* D03 Fe₃Si, substitutional Ta impurity at the Fe site (Ta(Fe)) (next to 4 Fe and 4 Si), site fraction 1/24: GGA-PBEsol substitution energy E_sub 0.9 eV
* MoAl₅ (P6₃22), substitutional Ru impurity at the Al site (Ru(Al)) (site 2 of 3), site fraction 1/40: r²SCAN+SOC substitution energy E_sub 0.2 eV
* LaAu₃In₄ (P4/mmm), substitutional Pt impurity at the Au site (Pt(Au)) (5-fold site), site fraction 1/12: PET-OMat-S (machine-learned potential) substitution energy E_sub -0.5 eV
* Zr₃N₄ (R-3m), substitutional P impurity at the N site (P(N)) (3-fold site), site fraction 1/28: SevenNet-0+D3(BJ) (machine-learned potential) substitution energy E_sub 1.8 eV
* Si (Ia-3), Na substituting for Si, 1 in 64: GGA-PBEsol (remark: doubtful) substitution energy E_sub 1.8 eV
* In₄Al₂N₅P (P3m1), substitutional O impurity at the N site (O(N)) (site 5 of 5), site fraction 1/15: LDA (remark: doubtful: it includes the strain energy of another functional's geometry) substitution energy E_sub -2.0 eV
* CrB-type NiB, substitutional O impurity at the B site (O(B)), site fraction 1/12: r²SCAN substitution energy E_sub 0.9 eV
* NbSn₄S₆Se₄ (P3m1), substitutional Bi impurity at the Se site (Bi(Se)) (site 3 of 4), site fraction 1/12: BEEF-vdW (remark: doubtful: it includes the strain energy of another functional's geometry) substitution energy E_sub 0.7 eV